monoclinic hafnium dioxide, pair made of C substituting for O and Si substituting for Hf (CO–SiHf), charge -1, spin 1/2, on the O site with 4 Hf at a mean 2.20 Å, about C1 symmetry, nucleus: Hf with 6 O at 2.03 to 2.26 Å and 1 C at 2.38 Å, 2.38 Å from the atom with the most spin | DD-PBE0 on HSE06 geometries (remark: this charge is never the stable one; the isotropic part lacks core polarization) | isotropic ¹⁷⁷Hf hyperfine coupling a: 84.8 MHz | axial ¹⁷⁷Hf hyperfine coupling b (A∥ = a + 2b): 10.0 MHz